Calculated properties

Crystal & Case & Functional & Remark & Result \\
\hline
silanol-terminated SiO$_{2}$(101) in the α-cristobalite structure, α$_{OH}$ = 4.9 OH/nm² (single silanols only) & reaction O-SiMe2(NMe2)* + NH2 → O-SiMe(NMe2)(CH2)* + NH3 (hydrogen abstraction by a radical; following O-H* + SiMe2(NMe2)2 → O-SiMe2(NMe2)* + HNMe2; the grafted Si is bonded to one O of the surface), lateral cell area of 1.63 nm² & rev-vdW-DF2//r2SCAN+rVV10 & not checked against measurements; depends on whether the radical takes a hydrogen bond & ΔE‡ (from the adsorbed state) 0.22 eV; TS energy vs. separated reactants 0.02 eV; reverse activation energy from the adsorbed products 0.47 eV \\
Si(001)-(2×1):Cl at an in-plane strain of +3.0% & reaction GeH4(g) + Cl* → H* + GeH3Cl(g) (exchange with a surface group; the two bonds swap partners) at a surface Si atom, lateral cell area of 2.51 nm² & ωB97M-V//r2SCAN+rVV10 & not checked against measurements & ΔE‡ (from the adsorbed state) 1.51 eV; TS energy vs. separated reactants 1.37 eV; reverse activation energy from the adsorbed products 1.44 eV; energetic span δE, max(E$_{j}$ − E$_{i}$) with state j after state i, desorption included 1.51 eV \\
bare monoclinic HfO2(001) & etch step F2(g) → F (on 1 Hf and 1 O) + F (on 2 Hf) (F2 breaking its F-F bond), 1.06 nm² cell & r2SCAN+rVV10 & not checked against measurements; no saddle was found; the surface is metastable, as it has a lower form & E$_{TS}$ − E$_{IS}$ 0.00 eV \\
phosphosilicate glass (P/Si molar ratio 0.125, simulated as Si$_{32}$P$_{4}$O$_{74}$) & reaction P-O + NH3 → P-NH2 + H-O of one molecule with one P-O bond, mean value for 3 representative bonds & r2SCAN+rVV10 & barely checked against measurements; the glass is a bond-switching model; probably about 0.2 eV too low, to judge by coupled cluster on molecules; at some sites a higher saddle may lie on the way; at some sites the H passes by way of another atom; at some sites it includes the molecule's move from another atom, where it may react more easily & activation energy E$_{a}$ from the lowest-energy pre-reaction state at the bond 1.94 eV \\
amorphous Si$_{3}$N$_{4}$ with surface densities of 4.3 NH$_{2}$ and 4.3 NH per nm² & reaction N-H* + AlHMe2 → N-AlMe2* + H2 (AlHMe2 = hydridodimethylaluminium), slab cell with a surface area of 1.16 nm² & HSE06-D3(BJ)//r2SCAN+rVV10 & r2SCAN+rVV10 missed its lab check on barriers; a higher saddle may lie on the way; its edge-sharing tetrahedra may be unusually reactive; one patch of a glass that a learned potential made; the slab has a lower form & barrier height measured from the adsorbed state 0.81 eV; apparent activation energy relative to the separated reactants -1.18 eV \\
otherwise clean Ge(001)-2×1, with one P atom as the first atom's partner in its dimer & reaction H* + H* → H2(g) (recombinative desorption) at neighbouring atoms of two dimers in one row (Ge-H and Ge-H), 2.56 nm² cell & HSE06-D3(BJ)//r2SCAN+rVV10 & r2SCAN+rVV10 missed its lab check on barriers & E$_{act}$ 1.71 eV; reverse activation energy from the adsorbed products 0.35 eV \\
H/Si(001)-(2×1) with rebonded SB-type steps & reaction Cl(g) + H* → HCl(g) (abstraction by a radical) at a surface Si atom that is rebonded to a step, lateral cell area of 4.73 nm² & r2SCAN+rVV10 & this method missed its lab check on barriers; no saddle was found; the barrier from the intact adsorbed state is unknown; the path is probably at a poor site & E$_{a}$ from the start of the path 0.00 eV; energetic span δE, max(E$_{j}$ − E$_{i}$) with state j after state i, desorption included 0.22 eV \\
hydroxylated α-Al2O3(0001), with 15.3 bridging OH per nm² & reaction O-H* + AlMe2(OiPr) → O-AlMe2* + iPrOH (first ligand exchange), 1.37 nm² cell & RPBE//r2SCAN+rVV10 & r2SCAN+rVV10 missed its lab check on barriers & intrinsic activation energy (adsorbed state to transition state) 0.65 eV; energy of the transition state with respect to the infinitely separated reactants 0.07 eV; reverse activation energy relative to the adsorbed products 0.39 eV; overall barrier height including desorption, max(E$_{j}$ − E$_{i}$) over all states i and later states j 0.65 eV \\
otherwise H-covered Si0.5Ge0.5(001)-2×1, strained to the lattice of Si (−2.0%) & reaction Si2H6(g) → SiH3* + SiH3* (dissociative adsorption) at the two atoms of one dimer (bare Ge and bare Ge), 2.36 nm² cell & HSE06-D3(BJ)//r2SCAN+rVV10 & r2SCAN+rVV10 missed its lab check on barriers; one random arrangement of the alloy & ΔE‡ (from the adsorbed state) 0.38 eV; TS energy vs. separated reactants -0.26 eV; ΔE‡_rev 2.08 eV; overall reaction barrier, maximum energy rise from any state to a subsequent state 0.38 eV \\
α-AlF$_{3}$(01-12) with a single AlF$_{3}$ ad-unit & ligand transfer F* + AlCl(CH3)2 → CH3* + AlFCl(CH3), which hands CH3 to the added Al atom (originally bonded to 5 F), A = 1.92 nm² per surface cell & HSE06-D3(BJ)//r2SCAN+rVV10 & r2SCAN+rVV10 missed its lab check on barriers; a higher saddle may lie on the way; the barrier may be largely the molecule's release from another site & barrier height measured from the adsorbed state 1.91 eV; E$_{TS}$ relative to the separated reactants -0.28 eV; reverse activation energy from the adsorbed products 0.19 eV; highest overall barrier between any state and a later state, with the desorption step counted 2.02 eV \\
hydroxylated monoclinic ZrO2(-111), with 4.5 bridging OH per nm² & reaction O-H* + Mo(NtBu)2(NMe2)2 → O-Mo(NtBu)2(NMe2)* + HNMe2 (Mo(NtBu)2(NMe2)2 = bis(tert-butylimido)bis(dimethylamido)molybdenum), 1.33 nm² cell & optB88-vdW//r2SCAN+rVV10 & r2SCAN+rVV10 missed its lab check on barriers; a lower path may exist; includes a rearrangement of the surface & barrier height measured from the adsorbed state 0.56 eV \\
TiN(111), with a full layer of O in the places of the next N, and H on one O in three & reaction O-H* + HfCp2Cl2 → O-Hf(C5H5)2Cl* + HCl (HfCp2Cl2 = dichlorobis(cyclopentadienyl)hafnium), 0.93 nm² cell & optB88-vdW//r2SCAN+rVV10 & r2SCAN+rVV10 missed its lab check on barriers; a lower path may exist & barrier height measured from the adsorbed state 1.45 eV; apparent activation energy relative to the separated reactants 0.28 eV \\
Cu$_{2}$O(100) slab with 5.6 bridge-bonded OH per nm² (native Cu oxide model) & reaction O-H* + MoCp2H2 → O-MoH2(C5H5)* + CpH (with that O pulled off the surface; MoCp2H2 = bis(cyclopentadienyl)dihydridomolybdenum), slab cell with a surface area of 1.43 nm² & HSE06-D3(BJ)//r2SCAN+rVV10 & r2SCAN+rVV10 missed its lab check on barriers; its electronic state is in doubt & barrier height measured from the adsorbed state 2.20 eV; apparent activation energy relative to the separated reactants 1.01 eV \\
otherwise H-covered 3C-SiC(001)-2×1 & reaction C2H2(g) → C2H2* (addition to dangling bonds; one C atom bonds to each site) at the two atoms of one dimer (bare Si and bare Si), lateral cell area of 1.52 nm² & RPBE//r2SCAN+rVV10 & r2SCAN+rVV10 missed its lab check on barriers; a barrierless path may exist; its electronic state is in doubt; the saddle may be that of another motion & ΔE‡ (from the adsorbed state) 0.00 eV; TS energy vs. separated reactants -0.52 eV; ΔE‡_rev 2.27 eV \\
clean (111) surface of copper & reaction C6H6N* + NH3 → aniline + NH2* at a full inhibitor layer of aniline (bound by aniline → C6H6N* + ½ H2; 5.4 per nm²), slab cell with a surface area of 1.48 nm² & RPBE//r2SCAN+rVV10 & r2SCAN+rVV10 missed its lab check on layers' densities and losses; the reference surface relaxed to a lower form & barrier height measured from the adsorbed state 0.31 eV; apparent activation energy relative to the separated reactants 1.19 eV; ΔE, separated reactants → adsorbed products -0.16 eV; overall energy change of reaction from isolated reactants to isolated products -1.54 eV; byproduct desorption energy, E$_{des}$ -1.38 eV \\
Cl-terminated Ge(111) & reaction H(g) + Cl* → HCl(g) (abstraction by a radical) at a surface Ge atom, lateral cell area of 1.25 nm² & HSE06-D3(BJ)//r2SCAN+rVV10 with a ωB97M-V cluster correction & r2SCAN+rVV10 missed its lab check on barriers & ΔE‡ (from the adsorbed state) 0.22 eV; TS energy vs. separated reactants 0.24 eV; reverse activation energy from the adsorbed products 1.33 eV; energetic span δE, max(E$_{j}$ − E$_{i}$) with state j after state i, desorption included 0.24 eV \\
Ru(0001) with a terrace F density of 8.9 per nm² & etch step *RuOF2 + *F → RuOF3(g) (the Ru is an adatom, and takes F from the terrace), A = 1.01 nm² per surface cell & rev-vdW-DF2//r2SCAN+rVV10 & not checked against measurements; its electronic state is in doubt & E$_{act}$ 0.50 eV; reverse activation energy from the adsorbed products 0.72 eV \\
hydrogenated amorphous silicon carbonitride (a-SiCN:H, 21 at.% H, Si$_{46}$N$_{32}$C$_{26}$H$_{28}$ cell) & reaction Si-H + NH3 → Si-NH2 + H2 of one molecule with one Si-H bond, at the bond giving the lowest saddle point located & PBE0-D3(BJ) on r2SCAN+rVV10 geometries & barely checked against measurements; the glass is a bond-switching model; this glass's gap and easiest reactions may be those of defects; probably about 0.2 eV too low, to judge by coupled cluster on molecules & activation energy E$_{a}$ from the lowest-energy pre-reaction state at the bond 1.01 eV \\
GaN(0001) surface with spectator H adatoms away from the reaction site & reaction AlCH3(g) + NH2* → NH(AlH(CH3))* (insertion in a surface bond) at a surface Ga atom, H-covered to 0.75 monolayer, next to an H-covered Ga, 1.05 nm² periodic surface cell & HSE06-D3(BJ)//r2SCAN+rVV10 & not checked against measurements; a higher saddle may lie on the way; the surface rearranged as it relaxed & ΔE‡ (from the adsorbed state) 2.16 eV; TS energy vs. separated reactants -1.75 eV; ΔE‡_rev 1.71 eV \\
amorphous RuO$_{2}$ film on Ru(0001) bearing 3.8 OH/nm² (model of the native oxide on Ru) & reaction pyridine → C5H4N* + H* (by C-H scission), slab cell with a surface area of 1.57 nm² & RPBE//r2SCAN+rVV10 & r2SCAN+rVV10 missed its lab check on barriers; includes a rearrangement of the surface; its electronic state is in doubt; one patch of a glass that a learned potential made & barrier height measured from the adsorbed state 1.94 eV \\
amorphous hydrogenated silicon with 10 at.% hydrogen content (simulated as H$_{12}$Si$_{108}$) & reaction Si-H + H2O → Si-OH + H2 of one molecule with one Si-H bond, at one 1.5 Å bond picked for a low product, with the attacked Si bonded to 1 H and 3 Si, and the leaving H to 1 Si & r2SCAN on r2SCAN+rVV10 geometries & barely checked against measurements; a learned potential made the glass; probably about 0.2 eV too low, to judge by coupled cluster on molecules & activation energy E$_{a}$ from the lowest-energy pre-reaction state at the bond 1.41 eV \\
clean C54-TiSi$_{2}$(001) surface & reaction Ru(chd)(CO)3 → Ru(chd)(CO)2* + CO* (with further changes of bonds; Ru(chd)(CO)3 = tricarbonyl(1,3-cyclohexadiene)ruthenium), slab cell with a surface area of 1.57 nm² & rev-vdW-DF2//r2SCAN+rVV10 & r2SCAN+rVV10 missed its lab check on barriers; includes a rearrangement of the surface; other bonds change too; the adsorbed molecule has a nearly broken bond; the slab has a lower form & barrier height measured from the adsorbed state 0.73 eV \\
pristine rutile TiO$_{2}$(110) & etch step HBr(g) → Br (on 1 Ti) + H (on 1 O) (HBr splitting its H-Br bond, starting over Ti and O), A = 1.15 nm² per surface cell & r2SCAN+rVV10 & not checked against measurements; no saddle was found; sensitive to the slab's thickness & E$_{TS}$ − E$_{IS}$ 0.00 eV \\
La$_{2}$O$_{3}$ (0001) (hexagonal, hydroxylated, 10.0 OH/nm²) & reaction O-H* + O-Hf(NMe2)3* → (O)2Hf(NMe2)2* + HNMe2 (later ligand exchange; following O-H* + Hf(NMe2)4 → O-Hf(NMe2)3* + HNMe2; the grafted Hf is bonded to one O and two OH of the surface), lateral cell area of 1.20 nm² & HSE06-D3(BJ)//r2SCAN+rVV10 & r2SCAN+rVV10 missed its lab check on barriers & E$_{act}$ 0.24 eV; reverse activation energy from the adsorbed products 0.67 eV; energetic span δE, max(E$_{j}$ − E$_{i}$) with state j after state i, desorption included 0.68 eV \\
otherwise H-covered Si(001)-2×1, with one Ga atom just under the site & reaction Ge2H6(g) → GeH3* + GeH3* (dissociative adsorption) at the two atoms of one dimer (bare Si and bare Si), 2.36 nm² cell & RPBE//r2SCAN+rVV10 & r2SCAN+rVV10 missed its lab check on barriers & ΔE‡ (from the adsorbed state) 0.54 eV; TS energy vs. separated reactants 0.69 eV; overall reaction barrier, maximum energy rise from any state to a subsequent state 0.69 eV \\
Mo(110) with 0.9 Cl per nm² on its terrace & etch step *MoO2 + *Cl → MoO2Cl(g) (the Mo is an adatom, and takes Cl from the terrace), 1.12 nm² cell & rev-vdW-DF2//r2SCAN+rVV10 & not checked against measurements; no saddle was found; the open-shell product is less sure & E$_{act}$ 6.05 eV \\
bare W(110) & reaction HfCp2Me2 → C12H15Hf* + H* (by C-H scission; HfCp2Me2 = bis(cyclopentadienyl)dimethylhafnium), 1.13 nm² cell & r2SCAN+rVV10 & this method missed its lab check on barriers; a higher saddle may lie on the way; a lower path may exist; the adsorbed molecule has a nearly broken bond & barrier height measured from the adsorbed state 2.75 eV \\